Simulation summary

TiAuAl in P63/mmc by PBEsol -> bulk modulus B 145 GPa